Simulation summary

Sc2Pd4ZnIn [R-3m], (10-10) surface, 6.5 Å film | PET-OMAD-S (machine-learned potential) | surface energy γ 1.46 J m⁻²
rhombohedral Y2NiZnO6(11-20) surface [#148], slab thickness = 10.9 Å | vdW-DF2 | calculated minimum direct energy gap 0.639 eV